With ensemble Monte Carlo (on r2SCAN's valleys corrected by HSE06), we obtain for Zn3(PO4)2 (P-1) (bands: hse06, direction: fastest, kelvin: 600, field: 100, length: 50) an average electron velocity over the first 50 nm at 100 kV/cm and 600 K of 0.19 10⁷ cm/s and a Monte Carlo electron mobility along the field at 600 K of 20 cm² V⁻¹ s⁻¹.
Calculations on BiAsO3 (#198) with G0W0 with spin-orbit coupling yield a calculated band gap of 4.45 eV.